crystal, symmetry, theory, E_f [eV/atom]
CsKNa₂Te₂, No. 164, r²SCAN, -1.2